Calculated properties

Cu₂O₃ (copper(III) oxide) (space group #119); r²SCAN; density ρ: 5.29 g/cm^3; decomposition energy (negative if stable): 375 meV/atom; cohesive energy: 3.51 eV/atom
LiHfO(AsO₄) (space group #62); r2SCANh; calculated minimum direct band gap: 5.63 eV; density ρ: 5.66 g/cm^3; decomposition energy (negative if stable): 39 meV/atom
VOF (space group I4/m), temperature: 300; Boltzmann equation in r2SCAN+U (remark: without scattering by spins); average lattice thermal conductivity at 300 K from the Boltzmann transport equation with r2SCAN+U: 13.76 W m-1 K-1; r2SCAN+U phonon thermal conductivity at 300 K in the direction of poorest heat conduction: 7.32 W m-1 K-1; lattice thermal conductivity anisotropy κ_max/κ_min at 300 K (r2SCAN+U): 3.6
intermetallic Mn₂Al₃ (space group #139); r²SCAN; density ρ: 4.46 g/cm^3; decomposition energy (negative if stable): 35 meV/atom; cohesive energy: 3.71 eV/atom; density of states at the Fermi energy: 0.34 per eV per atom
Ca₄Gd₄Ti₄Ta₃NbO₂₈ (space group #10); r²SCAN; rigidity modulus: 106 GPa; elastic modulus (E): 265 GPa
ordered AuHg₀.₇₅Zn₀.₂₅ (space group #123); r2SCAN, from the Fermi surface; directionally averaged Drude plasma energy: 7.65 eV
sodium rhenium nitride NaReN₂ (space group #194); r²SCAN; formation energy from the elements: -0.49 eV/atom
NaLi2Ca3Mg3SbAs2Te3 (space group P4/nmm); r²SCAN; calculated VBM–CBM gap: 1.51 eV